Simulation summary

the gas-phase dissociation GeMe(OMe)3 → Ge(OMe)3 + CH3 was studied in PBE0-D3(BJ)//ωB97X-D3(BJ) (remark: not checked against measurements), where its bond dissociation energy D_0 equals 3.33 eV.
Within r²SCAN-D4//ωB97X-D3(BJ), the reaction Rh(CO)3(NO)(g) → Rh(CO)3(g) + NO(g) (remark: not checked against measurements) is found to have a bond dissociation energy D_0 of 1.94 eV.
the vapor-phase elimination of atomic Cl from MoCl(CO)5 to give Mo(CO)5 was studied in r²SCAN-D4//ωB97X-D3(BJ) (remark: not checked against measurements), where its bond dissociation energy D_0 equals 2.57 eV.
Within ωB97M-V//ωB97X-D3(BJ), the gas-phase dissociation SbO(OH)2 → SbO(OH) + OH (remark: not checked against measurements) is found to have a bond dissociation energy D_0 of 1.93 eV.
Within B2GP-PLYP-D3(BJ)//ωB97X-D3(BJ), the gas-phase dissociation TiCpMe → TiMe + Cp (remark: not checked against measurements) is found to have a bond dissociation energy D_0 of 4.45 eV.
Within B2GP-PLYP-D3(BJ)//ωB97X-D3(BJ), the gas-phase dissociation GaMe2(StBu) → GaMe(StBu) + CH3 (remark: not checked against measurements) is found to have a bond dissociation energy D_0 of 3.08 eV.
Within B2GP-PLYP-D3(BJ)//ωB97X-D3(BJ), the gas-phase dissociation SiF3(OtBu) → SiF2(OtBu) + F (remark: not checked against measurements) is found to have a bond dissociation energy D_0 of 6.99 eV.
the gas-phase dissociation ZnMe(OEt) → ZnMe + OEt was studied in ωB97M-V//ωB97X-D3(BJ) (remark: not checked against measurements; a structure keeps a stray imaginary mode), where its bond dissociation energy D_0 equals 3.67 eV.
the gas-phase dissociation MgEt(NH2) → Mg(NH2) + C2H5 was studied in ωB97M-V//ωB97X-D3(BJ) (remark: not checked against measurements), where its bond dissociation energy D_0 equals 2.52 eV.
the gas-phase dissociation YMe2(OH) → YMe2 + OH was studied in B2GP-PLYP-D3(BJ)//ωB97X-D3(BJ) (remark: not checked against measurements), where its bond dissociation energy D_0 equals 5.41 eV.
the gas-phase dissociation In(O)H → InO + H was studied in ωB97M-V//ωB97X-D3(BJ) (remark: not checked against measurements), where its bond dissociation energy D_0 equals 2.37 eV.
Within PBE0-D3(BJ)//ωB97X-D3(BJ), the vapor-phase elimination of atomic F from C2F4 to give C2F3 (parent molecule: tetrafluoroethylene) (remark: not checked against measurements) is found to have a bond dissociation energy D_0 of 5.35 eV.
Within r²SCAN-D4//ωB97X-D3(BJ), the gas-phase dissociation TaS2 → TaS + S (remark: not checked against measurements; a ground state's spin is unsure) is found to have a bond dissociation energy D_0 of 5.72 eV.
Within PBE0-D3(BJ)//ωB97X-D3(BJ), the gas-phase dissociation iPrOH → CH3CH(CH2)OH + H (parent molecule: isopropanol) (remark: not checked against measurements) is found to have a bond dissociation energy D_0 of 4.18 eV.
Within B2GP-PLYP-D3(BJ)//ωB97X-D3(BJ), the gas-phase dissociation MoO2Me → MoO2 + CH3 (remark: not checked against measurements) is found to have a bond dissociation energy D_0 of 3.02 eV.
the gas-phase dissociation WCpH → WCp + H was studied in r²SCAN-D4//ωB97X-D3(BJ) (remark: not checked against measurements; a ground state's spin is unsure; a structure keeps a stray imaginary mode), where its bond dissociation energy D_0 equals 3.48 eV.
the gas-phase dissociation BMe(NEt2) → B(NEt2) + CH3 was studied in PBE0-D3(BJ)//ωB97X-D3(BJ) (remark: not checked against measurements), where its bond dissociation energy D_0 equals 3.14 eV.
the gas-phase fragmentation of C2F5CH=CH2 into CF3CFCHCH2 and atomic fluorine (parent molecule: 3,3,4,4,4-pentafluoro-1-butene) was studied in B2GP-PLYP-D3(BJ)//ωB97X-D3(BJ) (remark: not checked against measurements), where its bond dissociation energy D_0 equals 4.35 eV.
the gas-phase dissociation RhMe(CO)2 → RhMe(CO) + CO was studied in CCSD(T)//ωB97X-D3(BJ) (remark: not checked against measurements), where its bond dissociation energy D_0 equals 1.43 eV.
the vapor-phase elimination of atomic Cl from AlCl2(SH) to give AlCl(SH) was studied in PBE0-D3(BJ)//ωB97X-D3(BJ) (remark: not checked against measurements), where its bond dissociation energy D_0 equals 4.84 eV.
Within PBE0-D3(BJ)//ωB97X-D3(BJ), the vapor-phase elimination of atomic H from RhH(CO)4 to give Rh(CO)4 (remark: not checked against measurements) is found to have a bond dissociation energy D_0 of 2.72 eV.
Within CCSD(T)//ωB97X-D3(BJ), the vapor-phase elimination of atomic H from AlH(CF3) to give Al(CF3) (remark: not checked against measurements) is found to have a bond dissociation energy D_0 of 1.82 eV.
the gas-phase dissociation SiH2Ph → SiHPh + H was studied in B2GP-PLYP-D3(BJ)//ωB97X-D3(BJ) (remark: not checked against measurements), where its bond dissociation energy D_0 equals 2.74 eV.
the reaction SiCl2(NH2)(g) → SiCl2(g) + NH2(g) was studied in r²SCAN-D4//ωB97X-D3(BJ) (remark: not checked against measurements), where its bond dissociation energy D_0 equals 2.89 eV.